Calculations on Cd on Ga's site next to interstitial H in zinc-blende GaP in F-43m (charge -1, spin 1/2, about C3v symmetry, nucleus: Ga with 4 P at 2.35 to 2.37 Å and 1 H at 2.57 Å, 2.57 Å from the atom with the most spin, mean of 3 alike) with DFT-HSE06 (remark: this charge is never the stable one; the isotropic part lacks core polarization) yield an isotropic hyperfine parameter a(⁶⁹Ga) of 482 MHz and an axial hyperfine coupling constant b of ⁶⁹Ga (with A∥ = a + 2b) of 10.1 MHz.
Calculations on the manganese-oxygen pair (MnGa–ON) in gallium nitride GaN (charge 0, spin 5/2, about Cs symmetry, nucleus: Ga with 4 N at 1.90 to 1.96 Å, 3.19 Å from the atom with the most spin, mean of 2 alike) with DD-PBE0 on HSE06 geometries (remark: the isotropic part lacks core polarization) yield an isotropic hyperfine parameter a(⁶⁹Ga) of 10.2 MHz and an axial hyperfine coupling constant b of ⁶⁹Ga (with A∥ = a + 2b) of 0.64 MHz.
Calculations on the iron-zirconium pair (FeGa–ZrGa) in β-Ga$_2$O$_3$ (charge +1, spin 5/2, on the Ga site with 6 O at a mean 2.00 Å and the Ga site with 6 O at a mean 2.00 Å, about C1 symmetry, nucleus: Ga with 4 O at 1.83 to 1.86 Å, 3.29 Å from the atom with the most spin) with PBEsol on HSE06 geometries (remark: the isotropic part lacks core polarization) yield an isotropic hyperfine parameter a(⁶⁹Ga) of 9.66 MHz and an axial hyperfine coupling constant b of ⁶⁹Ga (with A∥ = a + 2b) of 1.01 MHz.
Calculations on the boron-gallium pair (BGa–GaAs) in gallium arsenide GaAs (charge +1, spin 1/2, about Cs symmetry, nucleus: Ga with 3 As at 2.44 to 2.47 Å and 1 Ga at 2.57 Å, 2.57 Å from the atom with the most spin, mean of 2 alike) with DFT-HSE06 (remark: probably depends on the cell's size; the isotropic part lacks core polarization) yield an isotropic hyperfine parameter a(⁶⁹Ga) of 266 MHz and an axial hyperfine coupling constant b of ⁶⁹Ga (with A∥ = a + 2b) of 43.1 MHz.